DFT results

AM05 gives cubic Hf3 Si1 (space group Pm-3m) a calculated band gap of 0.0 eV.
HSE06 gives hexagonal Pt1 Si1 Ti1 (space group P63mc) a density of states within about 0.2 eV of the Fermi level of 0.223 states/eV per atom.
GFN1-xTB (tight binding) gives In4AsP3 (space group Pm-3m) a volume of 20 Å³/atom.
HSE06 gives tetragonal Au1 Br1 Rb2 (space group P4/mmm) a volume of 37 Å³/atom.